Computed values

Crystal  Space group  Theory  Remark  Result
Tl2CeS3  C2/m  r2SCAN+rVV10  -  rate of change of the band gap with pressure -47.3 meV/GPa; calculated bandgap volume deformation potential αV 1.90 eV; calculated derivative of the smallest direct gap with respect to ln V 1.90 eV; bulk modulus of elasticity 40.2 GPa
YNbO4  C2/m  r2SCAN  -  rate of change of the band gap with pressure 12.5 meV/GPa; calculated bandgap volume deformation potential αV -1.84 eV; bulk modulus of elasticity 147 GPa
Na2SrZnSb2  Pmc21  r2SCAN+rVV10  -  rate of change of the band gap with pressure 46.4 meV/GPa; calculated bandgap volume deformation potential αV -1.59 eV; calculated derivative of the smallest direct gap with respect to ln V -1.59 eV; bulk modulus of elasticity 34.2 GPa
C9H10ClNO3  Cc  r2SCAN+rVV10  -  rate of change of the band gap with pressure -105 meV/GPa; calculated bandgap volume deformation potential αV 1.72 eV; calculated derivative of the smallest direct gap with respect to ln V 1.40 eV; bulk modulus of elasticity 16.5 GPa
hexagonal SrCoO3  -  r2SCAN+U  -  rate of change of the band gap with pressure -34.4 meV/GPa; calculated bandgap volume deformation potential αV 3.52 eV; calculated derivative of the smallest direct gap with respect to ln V 3.54 eV; logarithmic volume derivative of the magnetic moment 0.93; bulk modulus of elasticity 102 GPa
AgScP2O7  C2  r2SCAN  -  rate of change of the band gap with pressure 12.6 meV/GPa; calculated bandgap volume deformation potential αV -1.65 eV; calculated derivative of the smallest direct gap with respect to ln V -2.16 eV; bulk modulus of elasticity 131 GPa
KCaP3O9  P-6c2  r2SCAN  -  rate of change of the band gap with pressure 69.3 meV/GPa; calculated bandgap volume deformation potential αV -3.33 eV; calculated derivative of the smallest direct gap with respect to ln V -3.93 eV; bulk modulus of elasticity 48.1 GPa
LiPaAsN  P4/nmm  r2SCAN  -  rate of change of the band gap with pressure -14.6 meV/GPa; calculated bandgap volume deformation potential αV 1.31 eV; calculated derivative of the smallest direct gap with respect to ln V 1.12 eV; bulk modulus of elasticity 90.1 GPa
Na2HP3O9  P-1  r2SCAN  -  rate of change of the band gap with pressure 73.1 meV/GPa; calculated bandgap volume deformation potential αV -2.22 eV; calculated derivative of the smallest direct gap with respect to ln V -2.43 eV; bulk modulus of elasticity 30.3 GPa
ErZnAsO  P4/nmm  r2SCAN  4f levels left out  rate of change of the band gap with pressure 8.2 meV/GPa; calculated bandgap volume deformation potential αV -0.70 eV; calculated derivative of the smallest direct gap with respect to ln V -0.56 eV; bulk modulus of elasticity 85.3 GPa
NiRh2O4  I41/amd  r2SCAN+U  -  rate of change of the band gap with pressure 3.7 meV/GPa; calculated bandgap volume deformation potential αV -0.71 eV; logarithmic volume derivative of the magnetic moment 0.03; bulk modulus of elasticity 193 GPa
SrZnNiF6  P-31c  r2SCAN+U  -  rate of change of the band gap with pressure 29.0 meV/GPa; calculated bandgap volume deformation potential αV -2.20 eV; logarithmic volume derivative of the magnetic moment -0.01; bulk modulus of elasticity 75.8 GPa
BaCoF5  P212121  r2SCAN+U  -  rate of change of the band gap with pressure -21.0 meV/GPa; calculated bandgap volume deformation potential αV 0.83 eV; calculated derivative of the smallest direct gap with respect to ln V 0.83 eV; logarithmic volume derivative of the magnetic moment 0.01; bulk modulus of elasticity 39.2 GPa
Mg4MnSe5  I-4  r2SCAN+rVV10  -  rate of change of the band gap with pressure 65.0 meV/GPa; calculated bandgap volume deformation potential αV -3.37 eV; calculated derivative of the smallest direct gap with respect to ln V -3.38 eV; logarithmic volume derivative of the magnetic moment 0.02; bulk modulus of elasticity 51.8 GPa
Mg2Nb2O7  C2/m  r2SCAN  -  rate of change of the band gap with pressure -19.1 meV/GPa; calculated bandgap volume deformation potential αV 2.03 eV; calculated derivative of the smallest direct gap with respect to ln V 1.42 eV; bulk modulus of elasticity 106 GPa
RbC2N2I3  Pmmn  r2SCAN+rVV10  -  rate of change of the band gap with pressure 11.7 meV/GPa; calculated bandgap volume deformation potential αV -0.12 eV; calculated derivative of the smallest direct gap with respect to ln V -1.31 eV; bulk modulus of elasticity 10.6 GPa